First-principles data

crystal; space group; system; functional; calculated gap between filled and empty levels [eV]
CuAu-I ordered InGaAs2; P-4m2; Si substituting for As, 1 in 16; DFT-PBE; 0.000
SnSi3; R3m; neutral copper interstitial (Cu_i), 28-atom supercell; DFT-r2SCAN; 0.000
CsRbB2C14; Cm; neutral boron interstitial (B_i), 36-atom supercell; PW91; 0.028
In3NP2; Pm; C substituting for N (site 2 of 2), 1 in 4; DFT-PBEsol; 0.000